First-principles data

compound	system	functional	remark	result
pristine tantalum (110) substrate	C atom (in C2H4; bonded to H and C, and to 3 Ta of the surface) of reacted GaEt3 (split into C2H5Ga (on Ta), C2H5 (on Ta), C2H4 (on Ta) and H (on Ta)), adsorbed at an areal density of 0.81/nm²	r2SCAN on r2SCAN+rVV10 geometries	other products may be lower	C Bader charge (ground state) -0.92 e; Bader charge on C in the core-hole state, including the charge of the hole -1.37 e; change in adsorbate Bader electron population from the ground state to the core-hole state (overestimates electron transfer) 0.85
4H-carborundum	Ti_Si–H_i center, 4H polytype, charge +1, on the Si site with 4 C at 1.88 to 1.89 Å, atom: C with 1 H at 1.08 Å and 3 Si at 1.87 Å, 1.1 Å from the defect	r2SCAN	-	net Bader charge on C in the ground state -1.93 e; Bader charge difference Δq of C (defective minus pristine crystal) 0.80 e
pristine copper (111) substrate	C atom (bonded to H, 2 C and Zr; one of 5 alike) of intact adsorbed ZrCp(NMe2)3, adsorbed at an areal density of 0.67/nm²	r2SCAN on r2SCAN+rVV10 geometries	a charge-transfer final state, so the main line may lie higher	Bader charge on C in the core-hole state, including the charge of the hole -1.28 e; change in adsorbate Bader electron population from the ground state to the core-hole state (overestimates electron transfer) 0.71
pristine (-111) facet of m-HfO2	C atom (in C4H10Ga; bonded to 3 H and C; 2.3 Å above the adsorbate-free surface's top heavy atom) of the adsorbed product of the step GaEt3 → GaEt2* + Et*, adsorbed at an areal density of 0.76/nm²	r2SCAN on r2SCAN+rVV10 geometries	the product may have lower forms	C Bader charge (ground state) -0.02 e; Bader charge on C in the core-hole state, including the charge of the hole -1.05 e; change in adsorbate Bader electron population from the ground state to the core-hole state (overestimates electron transfer) 0.14
bare β-Si3N4(10-10)	C atom (bonded to O, and to 2 N of the surface) of intact adsorbed CO, coverage 0.76 per nm²	r2SCAN on r2SCAN+rVV10 geometries	a bond of the surface opens	C Bader charge (ground state) 1.77 e
Si(111), with one CH3 on each top Si atom	surface C atom (bonded to 3 H, and to N of the adsorbate; 2.3 Å above the adsorbate-free surface's top heavy atom) beside reacted N2O (turned into CH3N2O (with CH3 from the slab, on Si)), coverage 0.87 per nm²	r2SCAN on r2SCAN+rVV10 geometries	other products may be lower	C Bader charge (ground state) 0.31 e; Bader charge on C in the core-hole state, including the charge of the hole -0.80 e
bare W(110)	C atom (in C8H21N2Si; bonded to 2 H, N and C; C-N 1.49 Å, C-C 1.51 Å) of reacted SiH2(NEt2)2 (split into C8H21N2Si (on W) and H (on W)), coverage 0.67 per nm²	r2SCAN on r2SCAN+rVV10 geometries	other products may be lower	C Bader charge (ground state) 0.29 e; Bader charge on C in the core-hole state, including the charge of the hole -0.79 e; change in adsorbate Bader electron population from the ground state to the core-hole state (overestimates electron transfer) 0.59
clean NiSi(010) slab (Miller indices referred to the Pnma cell with b shortest)	C atom (bonded to 3 H and N; one of 6 alike) of intact adsorbed HfCp(NMe2)3, adsorbed at an areal density of 0.44/nm²	r2SCAN on r2SCAN+rVV10 geometries	the thin slab distorts; the surface is metastable, as it has a lower form	C Bader charge (ground state) 0.33 e; Bader charge on C in the core-hole state, including the charge of the hole -0.79 e; change in adsorbate Bader electron population from the ground state to the core-hole state (overestimates electron transfer) 0.42; range of initial-state C 1s core-level shifts among like atoms (max − min) 0.58 eV
Ru(0001), with a quarter layer of O in hcp hollows (2×2)	C atom (bonded to 2 H and 2 F) of intact adsorbed CH2F2, coverage 0.99 per nm²	r2SCAN on r2SCAN+rVV10 geometries	-	C Bader charge (ground state) 1.08 e; Bader charge on C in the core-hole state, including the charge of the hole 0.09 e; change in adsorbate Bader electron population from the ground state to the core-hole state (overestimates electron transfer) 0.44
a-SiO2 (4.1 F/nm²)	C atom (bonded to 3 H and C; one of 6 alike) of intact adsorbed Mo(NtBu)2(NMe2)2, adsorbed at an areal density of 0.69/nm²	r2SCAN on r2SCAN+rVV10 geometries	one small patch, and a learned potential made the glass; the surface is metastable, as it has a lower form	C Bader charge (ground state) 0.02 e; Bader charge on C in the core-hole state, including the charge of the hole -1.08 e; change in adsorbate Bader electron population from the ground state to the core-hole state (overestimates electron transfer) 0.04; range of initial-state C 1s core-level shifts among like atoms (max − min) 0.40 eV
hydroxylated α-Al2O3(1-102) surface with 4.1 terminal and 4.1 bridging OH groups per nm²	C atom (bonded to 3 H and O) of intact adsorbed MeOH, adsorbed at an areal density of 0.82/nm²	r2SCAN on r2SCAN+rVV10 geometries	-	C Bader charge (ground state) 0.46 e; Bader charge on C in the core-hole state, including the charge of the hole -0.62 e; change in adsorbate Bader electron population from the ground state to the core-hole state (overestimates electron transfer) 0.13
(0001)-oriented wurtzite-phase ZnO, surface-hydroxylated to 5.6 bridging OH groups/nm²	C atom (in C3H7O; bonded to 3 H and C; one of 2 alike) of reacted iPrOH (split into C3H7O (on Zn) and H (on O)), adsorbed at an areal density of 0.92/nm²	r2SCAN on r2SCAN+rVV10 geometries	the slab has an unscreened polarization field; other products may be lower	C Bader charge (ground state) 0.00 e; Bader charge on C in the core-hole state, including the charge of the hole -1.09 e; change in adsorbate Bader electron population from the ground state to the core-hole state (overestimates electron transfer) 0.13; range of initial-state C 1s core-level shifts among like atoms (max − min) 0.08 eV